DFT results

W3S5Se (Cm), biaxially strained by +3% in the (001) plane
functional: PBE+D3(BJ)
calculated direct band gap: 0.597 eV

Hf2Ti7 (Amm2), +3% uniaxial strain along [100]
functional: PBE
atomic volume: 18.8 Å³/atom

InGaAsN (I212121)
functional: SevenNet-l3i5 (machine-learned potential)
formation energy: -0.05 eV per atom

PbMgSSe (P3m1), in the MgCdSSe lattice
functional: r²SCAN
calculated electronic band gap: 0.83 eV

WMoS3Se, sheet, +1.6% uniaxial strain in its plane, at right angles to a shortest lattice vector, other dimensions held
functional: r²SCAN
average nearest-neighbour interatomic distance: 2.430 Å
thickness between the outermost atoms: 3.246 Å
minimum distance from Mo to its nearest neighbors: 2.408 Å
maximum first-shell Mo–neighbour separation r_max: 2.550 Å

PbNi7O12 (R-3)
functional: PBE+U
unit cell dimension a: 10.34 Å
c-axis length: 6.338 Å

ReW2NbS8 (Pmm2)
functional: r²SCAN
calculated electronic band gap: 0.78 eV

WReS4 (P-6m2)
functional: r²SCAN
magnetic moment: 0.15 μB/atom